Simulation summary

PdP3 in Im-3, cubic | DFT-r2SCAN | interband contribution to ε_2 at 0.5 eV 23 | interband contribution to ε_2 at 0.75 eV 21 | interband contribution to ε_2 at 1 eV 20 | interband contribution to ε_2 at 1.25 eV 22 | interband contribution to ε_2 at 1.5 eV 19 | interband contribution to ε_2 at 2 eV 23
La6P5Te in C2/m, monoclinic | r²SCAN+rVV10 | interband contribution to ε_2 at 0.5 eV 0.68 | interband contribution to ε_2 at 0.75 eV 0.17 | interband contribution to ε_2 at 1 eV 0.08 | interband contribution to ε_2 at 1.25 eV 0.18 | interband contribution to ε_2 at 1.5 eV 2.6 | interband contribution to ε_2 at 2 eV 7.4